Q: What does WC give for the (11-20) surface of PdNi (space group P3m1) (7.9 Å film)?
A: The N(E) within ~0.2 eV of EF is 1.633 states/eV per atom, the spin polarization near the Fermi level is -70.30 % and the largest local spin magnetic moment μ_spin is 0.890 μB.

Q: What does GAM give for a (110)-oriented film of Sr2PdAg (about 13 Å thick, with Cu for the outermost Ag) (remark: doubtful)?
A: The N(E) within ~0.2 eV of EF is 0.496 states/eV per atom.

Task: estimate the LDA result for a (10-11)-oriented film of MgZr2 (about 14 Å thick, with Ca for the outermost Mg).
Answer: N(E) within ~0.2 eV of EF 1.112 states/eV per atom

Task: estimate the PBEsol result for the (110) surface of monoclinic Ti8ZnSb2 (space group C2/m, #12) (7.8 Å film).
Answer: N(E) within ~0.2 eV of EF 1.329 states/eV per atom